Computed values

compound; space group; method; random-phase-approximation (RPA) formation energy [eV per atom]
V4C; I41/amd; the RPA on formation and cohesion (on r2SCAN's orbitals); -0.22